Computed values

According to the RPA on formation and cohesion (on r²SCAN's orbitals), IrKP (#64) has a formation energy E_f at the RPA level of -0.469 eV per atom.